Computed values

r²SCAN predicts that FeGaAl (I4mm) has a bulk modulus of 123 GPa. r²SCAN+DMFT at 600 K with a fixed double counting, paramagnetic predicts that A15 Mo3Pt (Pm-3n) has a paramagnet's gap by DMFT of 0.0 eV, a mass enhancement by DMFT of 1.11, an electronic heat capacity coefficient γ by DMFT, per formula unit of 10.9 mJ/(mol K²), an instantaneous local moment by DMFT of 1.765 μB and a lasting local moment by DMFT of 0.09 μB. In the lab, it shows a band gap of 0 eV (A15, a metal, no gap).